Calculated properties

Compound	Symmetry	Method	Remark	top zone-centre optical mode [cm-1]
Ni4CoCu3O8	R-3m, No. 166	CHGNet 0.3.0 (machine-learned potential)	without LO-TO splitting	556
Ir2Ga2Sn	P-3m1	PET-OMat-S (machine-learned potential)	without LO-TO splitting	220
Zr2Pt2GaBi	I-42d, No. 122	r²SCAN+D3(BJ)-ATM	without LO-TO splitting	231
ordered SnS0.6Se0.4	Immm, No. 71	DFT-PBEsol	without LO-TO splitting	206